## ordered CaSn0.9375Si0.0625O3 [P-1]
PBEsol results
atomic volume: 12.2 Å3/atom

## Cu8 Ir8 Mg1 O48 Sr15 [P1]
r2SCAN results
atomic volume: 12.2 Å3/atom

## Mg4 Mo2 O9 [P-3c1], spin polarization neglected
r2SCAN+U results
atomic volume: 10.5 Å3/atom

## Ga1 N1 O2 Zn2 [Cmc2_1]
r2SCAN+rVV10 results
atomic volume: 11.6 Å3/atom